Calculated properties

hexagonal ZrO [P-62m] was studied in MN15-L, where its theoretical electronic band gap equals 0.0 eV.